NiGaCr4S8 in F-43m (at 600 K) was studied in DFT-r2SCAN, where its percentage ratio of third-order to harmonic forces under classical thermal sampling equals 24, its percent of heat-carrying phonon scattering due to four-phonon processes equals 13 and its Wigner coherence term as a percentage of total κ_L equals 4.

CaAl₂O₄ in P6₃ (absolute temperature 600 K) was studied in DFT-r2SCAN, where its percentage ratio of third-order to harmonic forces under classical thermal sampling equals 20, its percent of heat-carrying phonon scattering due to four-phonon processes equals 22 and its Wigner coherence term as a percentage of total κ_L equals 59.

Within DFT-r2SCAN, Sr₃SiP₄ in Pnma (absolute temperature 600 K) is found to have a percentage ratio of third-order to harmonic forces under classical thermal sampling of 28, a percent of heat-carrying phonon scattering due to four-phonon processes of 10 and a Wigner coherence term as a percentage of total κ_L of 23.

Within r2SCAN+rVV10, BiSe2 in C2/m (at 300 K) is found to have a percentage ratio of third-order to harmonic forces under classical thermal sampling of 19, a percent of heat-carrying phonon scattering due to four-phonon processes of 9 and a Wigner coherence term as a percentage of total κ_L of 6.